Calculated properties

At the rev-vdW-DF2 level, the band of the Si-O stretch of OH bonded to Si (mixed with the motion of the slab's own bonds; one mode per cell) at the reacting site before the step O-H* + O-SiCl3* → (O)2SiCl2* + HCl (earlier: SiCl4 binds at O-H and loses Cl as HCl) on a-SiO2 surface at a coverage of 4.1 OH/nm² (supercell cross-section 1.5 nm²) (remark: one small patch, and a learned potential made the glass) shows a mean bond length ⟨r⟩ of the stretching bonds of 1.641 Å.